m-HfO₂, pair made of a F dopant on an O site and a F dopant on an O site, in its lowest form at each charge by HSE06 (remark: the pair may not be bound; not checked against measurements) => relaxation volume (charge state +2, electron reservoir at the VBM) 1.1 Å^3, ΔV_rel (q = +2, EF = EC) 1.2 Å^3, sensitivity of the defect formation energy to biaxial tensile strain in the (001) plane, charge state +2, electron chemical potential at the VBM 22 meV/%, strain sensitivity of the charged-state formation energy at the VBM, q = +2, uniaxial tensile stress along [100], signed per unit tensile strain 56 meV/%
4H-SiC in No. 186, pair made of a P dopant on a Si site and a F dopant on a C site, in its lowest form at each charge by HSE06 (remark: not checked against measurements) => relaxation volume (charge state +2, electron reservoir at the VBM) 3.8 Å^3, ΔV_rel (q = +2, EF = EC) 4.6 Å^3, sensitivity of the defect formation energy to biaxial tensile strain in the (001) plane, charge state +2, electron chemical potential at the VBM -192 meV/%, lowest slope of formation energy vs. tensile strain among defect orientations, uniaxial stress along [100], charge +2, Fermi level at the valence band maximum -135 meV/%, formation energy change per unit tensile strain under [100] uniaxial stress, highest value over orientations, q = +2, EF at the valence band maximum -39 meV/%
wurtzite AlN, Hf interstitial defect, in the lowest form on its migration path by HSE06 (remark: a rival form or path lies close; not checked against measurements) => relaxation volume (charge state +2, electron reservoir at the VBM) 22.9 Å^3, ΔV_rel (q = +2, EF = EC) 36.9 Å^3
Si in No. 227, silicon vacancy at the pure-edge Lomer dislocation, Burgers vector 1/2⟨110⟩, line along ⟨110⟩, glide plane (001), core structure: 5/7 ring, one defect per 15.4 Å of line by r2SCAN (remark: the crystal between the cell's cores is strongly sheared) => ΔV_rel (bulk, q = 0) -21.2 Å^3
alpha-Al2O3 in R-3c, C on Al's site, in its lowest form at each charge by HSE06 (remark: not checked against measurements) => relaxation volume (charge state +1, electron reservoir at the VBM) 2.3 Å^3, ΔV_rel (q = +1, EF = EC) 10.5 Å^3, sensitivity of the defect formation energy to biaxial tensile strain in the (001) plane, charge state +1, electron chemical potential at the VBM 133 meV/%, strain sensitivity of the charged-state formation energy at the VBM, q = +1, uniaxial tensile stress along [100], signed per unit tensile strain 47 meV/%